Calculated properties

According to TPSS, trigonal W₂CuCS₂ in P3m1 (using the Nb₂CuCS₂ cell parameters) has a theoretical band gap of 0.00 eV.

At the MGGAC level, orthorhombic In₅AlSb₆ in Pmm2 shows a theoretical band gap of 1.34 eV.

At the LDA level, monoclinic Sr₂ZnCdO₂S₂ in Cm shows a theoretical band gap of 1.88 eV.

According to optB86b-vdW, tetragonal TiPd₃Zn₂ in P4/mmm has a theoretical band gap of 0.00 eV.

At the HSE06 level, monoclinic Na₂LaBiS₄ in P2/m (+1% uniaxial deformation along [100]) shows a theoretical band gap of 2.59 eV.

At the TPSS level, delta′-NbN (+0.75% uniaxial deformation along [11̄00]) shows a theoretical band gap of 0.00 eV. In the lab, unstrained NbN (phase not stated) shows a band gap of 0 eV (a metal, no gap).

At the r²SCAN level, orthorhombic PbHg₄Se₅ in Imm2 (using the PbHg₄S₅ cell parameters) (remark: doubtful: a control may not isolate what it is meant to, or may not be quite as described) shows a theoretical band gap of 0.93 eV.

At the HSE06 level, orthorhombic TaNb₂Ag₆In₃ in Cmmm shows a theoretical band gap of 0.00 eV.